First-principles data

According to r²SCAN, the (C_O–W_Hf) defect complex in ordered Hf0.5Zr0.5O2 (Pc, monoclinic) (polar orthorhombic phase, Hf and Zr in alternate (001) planes, charge -2, on the O site with 2 Hf at 2.13 to 2.25 Å and 2 Zr at 2.13 to 2.26 Å, atom: C with 1 W at 1.87 Å, 2 Zr at 2.19 to 2.26 Å and 1 Hf at 2.25 Å, part of the defect) has a ground-state Bader charge of C of -1.59 e. At the r²SCAN level, He_i migration in orthorhombic zirconium disilicide (ZrSi2) (Cmcm, orthorhombic) (at the top of the highest barrier on the 3D diffusion pathway, 1 Zr and 2 Si neighboring He) (remark: rough, from a coarse k-mesh) shows a relaxation volume of 12.7 Å3. At the r²SCAN level, tetragonal niobium trialuminide (NbAl3) (I4/mmm, tetragonal) (D0₂₂-type, [110] shear on (001), only the resolved shear stress nonzero) shows a true shear stress at a shear strain of 1.4% of 1.62 GPa, a true shear stress at a shear strain of 3.5% of 4.04 GPa, a true shear stress at a shear strain of 7% of 7.90 GPa, a true shear stress at a shear strain of 10.5% of 11.5 GPa, a true shear stress at a shear strain of 14% of 14.6 GPa and a true shear stress at a shear strain of 17.5% of 16.9 GPa. According to ωB97M-V//PBE0-D3(BJ), the gas-phase reaction SiF4(thf) → SiF4 + THF (thf: tetrahydrofuran) (remark: not checked against measurements) has a BDE_298 of 28.6 kJ mol⁻¹ and a ΔG (298 K, 1 bar) of -16 kJ mol⁻¹.